DFT results

Within r2SCAN meta-GGA, the (10-11) surface of Co2AuSn4 (R-3m) (10.7 Å film) is found to have a density of states within about 0.2 eV of the Fermi level of 0.716 states/eV per atom.
Within r2SCAN meta-GGA, S_Sn^{0} in Ni3 S2 Se2 Sn1 (C2, monoclinic) (periodic cell with 32 atoms) is found to have a mean outward shift of the defect site's first shell of neighbours of 0.084 Å and a largest shift of a host atom of 0.288 Å.
Ni5 Pd1 Pt4 (P4/mmm, tetragonal) was studied in vdW-DF2, where its net moment equals 0.45 μB per atom.
Vanadium incorporated on the iron sublattice in L12 FePd3 (Pm-3m, cubic) (1/8 substitution) was studied in GGA-PBEsol, where its substitution energy equals -0.66 eV.
A freestanding sheet of Al2 Se5 (C2/m, monoclinic) (1 ML) was studied in HSE06+D3, where its cleavage energy equals 0.19 J/m².
Within rMS-RPBEl, V_Ti^{0} (next to 12 Fe and 4 Ti) in Al1 Fe8 Ti3 (P3m1, trigonal) (periodic cell with 36 atoms) (remark: doubtful) is found to have a density of states within about 0.4 eV of the Fermi level of 0.800 states/eV per atom, a spin polarisation near the Fermi level of -8.38 %, a net spin moment of the cell of 38.76 μB and a largest spin moment on one atom of 2.162 μB.
O_i^{0} in Au2 Pd5 Sb1 (C2/m, monoclinic) (periodic cell with 32 atoms) was studied in r2SCAN meta-GGA, where its largest shift of a host atom equals 0.616 Å.
Nb4Ru4CN3 (I4mm) was studied in GAM, where its energy of formation equals -0.14 eV per atom.